Simulation summary

## Ni13Cu3 (space group Amm2)
r2SCAN results
a: 6.974 Å
lattice constant b: 6.985 Å
lattice parameter c: 7.007 Å